Calculated properties

| Formula | Space group | System | Functional | Remark | Result |
|---|---|---|---|---|---|
| Co2RuGeSi2 | P4mm, #99 | (110) surface, 6.1 Å film | r²SCAN | - | magnetic moment per atom 0.25 Bohr magnetons per atom |
| UCu2P2O10 | C2/m | - | r2SCANh | doubtful | computed largest Eg near the Fermi energy 3.042 eV |